{"compound": "gas-phase dissociative electron attachment e⁻ + Mg(EtCp)2 → Mg(EtCp) + EtCp⁻", "method": "B2GP-PLYP-D3(BJ)//ωB97X-D3(BJ)", "remark": "not checked against measurements", "thermodynamic energy threshold E_thr at 0 K [eV]": 1.72}